non-crystalline SiOₓ of composition x = 1.75 (Si₄₀O₇₀ cell), reaction Si-O + HF → Si-F + H-O of one molecule with one Si-O bond, at one 1.62 Å bond picked as typical, with the attacked Si bonded to 4 O, and the leaving O to 2 Si at an angle of 125° to the bond by r2SCAN+rVV10 (remark: not checked against measurements; the glass is a bond-switching model) => energy of the pre-reaction complex relative to the gas-phase molecule and the bare glass -0.48 eV
rutile titanium dioxide, substitutional copper impurity at the titanium site, charge 0, spin 3/2, about C1 symmetry, nucleus: O with 1 Cu at 1.97 Å and 2 Ti at 2.14 to 2.17 Å, 1.97 Å from the atom with the most spin by DD-PBE0 on HSE06 geometries (remark: a lower, rearranged state exists) => ¹⁷O isotropic hyperfine coupling constant -25.9 MHz, ¹⁷O anisotropic HFCC A_aniso (A∥ = A_iso + 2A_aniso) -36.4 MHz, nuclear quadrupole coupling constant of ¹⁷O -11.8 MHz, spin-up minus spin-down electron count in the atom's Voronoi cell 0.988 electrons
oxygen vacancy with incorporated sulfur near the interface of amorphous SiO₂ on amorphous InGaZnO₄, model 2, 0.5 Å into the amorphous InGaZnO4 from interface 1 by HISS (remark: one site in one model; shallow levels aren't counted; includes a wider rearrangement of the stack) => equilibrium trap charge state with EF at Ev of a-InGaZnO₄ 3 e, charge state of lowest formation energy at the conduction band minimum of amorphous InGaZnO₄ 0.00 e
diamond cubic Si (Fd-3m), interstitial Os, charge 0, spin 1, about Td symmetry, nucleus: Os with 10 Si at 2.45 to 2.72 Å, part of the defect and with the most spin by DD-PBE0 on HSE06 geometries (remark: transition-metal guests' couplings missed their lab check; the orbital term is left out, and may be large; the isotropic part lacks core polarization) => Os-189 anisotropic HFCC b (A∥ = a + 2b) 0.00 MHz
the aqueous cleavage of the Si-Cl bond of Si(OSiH3)2(OH)-Cl (a cluster model of SiO2 with leftover Cl) by acid hydrolysis with H3O⁺, 3 further explicit waters, etchant at 1 mol/L, associative path by PBE0-D3(BJ)/SMD//B3LYP-D4 (remark: this method missed its lab check; probably too high, as the hydronium must stay beside the bond) => Gibbs free energy of activation ΔG‡ at 25 °C for the greatest climb from the reactants or any previously reached minimum 69.5 kJ mol⁻¹, log10 of the Eyring rate constant per bond (s⁻¹) at 25 °C and 1 M etchant 0.6
Al2O3, recoiling Al atom, corundum structure, bonded to 6 O, 190-atom cell at 0 K, kicked along [1 -0.81 -0.19 -0.49], 39° from pointing at a bonded neighbour, on a line that passes 0.7 Å from the Al atom 3.1 Å ahead by r2SCAN molecular dynamics (remark: this method missed its lab check in oxides; from the kinematics of one head-on collision with a free atom) => minimum hydrogen ion kinetic energy to reach the recoil threshold for any stable defect 387 eV, minimum helium ion kinetic energy to reach the recoil threshold for any stable defect 120 eV, minimum boron ion kinetic energy to reach the recoil threshold for any stable defect 65.9 eV, minimum fluorine ion kinetic energy to reach the recoil threshold for any stable defect 55.5 eV, minimum argon ion kinetic energy to reach the recoil threshold for any stable defect 55.9 eV, minimum arsenic ion kinetic energy to reach the recoil threshold for any stable defect 69.1 eV
a-HfO₂ (6.7 OH/nm²), reaction [C2H5O]* + HfI4 → I* + [C2H5O]HfI3 at a full inhibitor layer of ethanol (bound by EtOH + OH* → C2H5O* + H2O; 5.9 per nm²), 1.19 nm² cell by HSE06-D3(BJ)//r2SCAN+rVV10 (remark: not checked against measurements; from a constrained structure, not a true saddle; one patch of a glass that a learned potential made; the products lie above the transition state) => transition-state energy relative to the separated reactants -0.83 eV
amorphous phase of In-Ga-Zn-O with 3:1:1 cation stoichiometry, In atom (bonded to 5 O at 2.06 to 2.24 Å), defect-free, quenched sample 1 by LAK on r2SCAN geometries (remark: such values missed their lab check, which had only other elements; a learned potential made the glass) => ¹¹⁵In C_Q 112 MHz
*CH₃CH₂C → *CH₃CHC + *H on RuAl(100) (Al-terminated) by optB88-vdW//rev-vdW-DF2 (remark: the same calculation in rev-vdW-DF2 missed its lab check) => Ea from the adsorbed reactant 0.55 eV
wurtzite Al0.83Sc0.17N with In on 12.5% of the cation sites, stress-free, one quasi-random Al34Sc8In6N48 cell by r2SCAN+rVV10 => mean atomic charge of Al from Bader analysis 2.49 e, mean atomic charge of In from Bader analysis 1.54 e, mean atomic charge of Sc from Bader analysis 1.89 e, mean atomic charge of N from Bader analysis -2.27 e
lone K adatom on a suspended 1H-MoS₂ sheet, one layer thick, where the three S columns around one ring are vacant by r2SCAN+rVV10 (remark: this method missed its lab check) => Eb at the lowest-energy site, relative to the free atom (positive = bound) 3.42 eV, transition-state energy for penetration relative to the free atom 1.76 eV, energy change on moving one K atom from the bulk to its most stable site -2.50 eV, transition-state energy for passing through the sheet, relative to bulk K 2.68 eV, most favourable site energy, adatom on the perfect sheet taken as zero -1.48 eV, ΔETS for passing through the sheet (ref. adatom on pristine sheet) 3.70 eV
conversion of the adsorbed amidinate complex Al(Me-amd)Cl₂ to surface-bound Al(Me-amd)Cl and Cl species on Al₃Sc(111) terminated by a mixed aluminum–scandium layer, Me-amd: N,N'-dimethylacetamidinate by rev-vdW-DF2 (remark: an earlier saddle may be higher) => length of the breaking Al-Cl bond in the transition state 3.21 Å, magnitude of the imaginary frequency at the transition state in the rigid-slab approximation 27 cm-1, net Bader charge of the adsorbate at the transition state -0.81 e
AlCl3 adsorbed on fluorinated wurtzite ZnO(10-10), with 11.9 F per nm², coverage 0.75 per nm², reacted: split into AlCl2 (on F and O) and Cl (on Zn), 1 Al-Cl bond opened by rev-vdW-DF2//r2SCAN+rVV10 (remark: not checked against measurements; counts from the monomer, though the vapour can be largely dimers; the surface is metastable, as it has a lower form; other products may be lower) => reactive chemisorption energy, gas-phase reference (negative = exothermic) -2.31 eV
Cu2Cd Laves phase (P63/mmc), r2SCAN structure by LAK => areal ballistic conductance for transport normal to the (0001) plane 0.687 ×10¹⁵ S/m², areal ballistic conductance for transport normal to the (101̄0) plane 0.789 ×10¹⁵ S/m², areal ballistic conductance for transport normal to the (112̄0) plane 0.817 ×10¹⁵ S/m², areal ballistic conductance for transport normal to the (101̄1) plane 0.779 ×10¹⁵ S/m²
one tantalum atom on an unsupported 1H-MoS₂ monolayer with two neighbouring sulfur vacancies on the upper side by rev-vdW-DF2 on r2SCAN+rVV10 geometries (remark: the same calculation in r2SCAN+rVV10 missed its lab check; a lower state that displaces an atom of the sheet isn't counted) => Eb at the lowest-energy site, relative to the free atom (positive = bound) 7.04 eV, most favourable site energy, adatom on the perfect sheet taken as zero -3.87 eV
COOH* → CO* + OH* on Si-terminated RhSi(011) (MnP type, lattice parameters b < a < c) by rev-vdW-DF2 (remark: the saddle is mainly another motion than the bond's breaking) => length of the breaking C-O bond in the transition state 1.39 Å, magnitude of the imaginary frequency at the transition state in the rigid-slab approximation 88 cm-1, net Bader charge of the adsorbate at the transition state -0.36 e, E_ZPE(TS) − E_ZPE(IS) -0.04 eV
dissociative electron attachment to gas-phase WCl₂(NH₂) producing WCl₂⁻ and NH₂ by CCSD(T)//ωB97X-D3(BJ) (remark: not checked against measurements; a ground state's spin is unsure) => 0 K thermochemical threshold energy 2.17 eV
beta-silicon nitride (P6₃/m), substitutional tin impurity at the silicon site, charge -1, spin 1/2, about Cs symmetry, nucleus: Si with 4 N at 1.68 to 1.76 Å, 3.07 Å from the atom with the most spin, mean of 2 alike by DD-PBE0 on HSE06 geometries (remark: this charge is never the stable one) => spin-up minus spin-down electron count in the atom's Voronoi cell 0.003 electrons
4H-silicon carbide, substitutional phosphorus impurity at the carbon site, on the 2a site with 4 Si neighbours at a mean 1.89 Å by DD-RSH-CAM (remark: this charge state isn't settled) => distance between P and its nearest neighbor Si in the 0 charge state 2.15 Å, distance of the P atom from the lattice site, charge 0 0.01 Å
Si–O bond scission in Si(OSiH₃)₂(OH)-OSiH₃, a molecular model of SiO₂, via acidic hydrolysis with H₃O⁺ in water, 3 further explicit waters, etchant at 1 mol/L, associative path by ωB97M-V/SMD//B3LYP-D4 (remark: this method missed its lab check; probably too high, as the hydronium must stay beside the bond) => Gibbs free energy of activation ΔG‡ at 25 °C for the greatest climb from the reactants or any previously reached minimum 88.2 kJ mol⁻¹, log10 of the Eyring rate constant per bond (s⁻¹) at 25 °C and 1 M etchant -2.7, decimal logarithm of the second-order Eyring rate coefficient per bond in dm³ mol⁻¹ s⁻¹ at 25 °C and infinite dilution -2.7
adsorbed Ag cluster of size n = 5 on Ir(111), lowest flat-lying form by r2SCAN+rVV10 => r_min(Ag-Ag) within the cluster 2.81 Å, d_min to surface Ir 2.72 Å, overall charge state of the cluster from Bader charge analysis 0.59 e, total Hirshfeld spin moment of the cluster 0.0 μ_B, cluster adhesion energy referenced to the unrelaxed gas-phase cluster in its supported shape (positive means bound) 8.90 eV
MoP (molybdenum phosphide) (P6̄m2), freestanding (101̄0) thin film (t = 0.84 nm), 6 atomic layers, unlike faces with the top one P-terminated, with 9.7 H atoms/nm² adsorbed in an ordered layer on the top face, 300 K, current along [1-210] by PBEsol + non-self-consistent spin-orbit coupling on rescaled r2SCAN geometries (remark: not checked against measurements) => ballistic Landauer conductance per unit width at μ − EF = -0.2 eV 6.09 G₀/nm, ballistic Landauer conductance per unit width at μ − EF = -0.1 eV 6.23 G₀/nm, ballistic Landauer conductance per unit width at μ − EF = +0.1 eV 7.91 G₀/nm, ballistic Landauer conductance per unit width at μ − EF = +0.2 eV 7.05 G₀/nm
anatase-type TiO₂ with Sn occupying 1 of the Ti sites in 16 formula units, stress-free, space group P-4m2 by r2SCAN+rVV10 (remark: not checked against measurements) => min(a, b, c) 3.784 Å, middle lattice parameter 3.784 Å, largest of the lattice constants a, b and c 9.612 Å, volume per formula unit 34.41 Å^3, largest displacement magnitude u_max from ideal positions 0.09 Å
cyclo[C(C(C)(CH₂))CHCC(C)CHCH]* on Ru(101̄1) by RPBE//rev-vdW-DF2 (remark: the same calculation in rev-vdW-DF2 missed its lab check) => formation energy w.r.t. CH₄(g) + H₂(g) 13.02 eV